Within DFT (r2SCAN), Cr2SnGe3 in Amm2 is found to have an avg. distance from Ge to its 14 NNs of 2.882 angstrom.